Calculated properties

ordered Mg0.5Zn0.5VO3 in Amm2, spins up-up-down
functional: HSE06
remark: doubtful: the k-mesh, or the interpolation on it, may be too coarse
energy with respect to the calculation started from parallel spins: -0.607 meV per V atom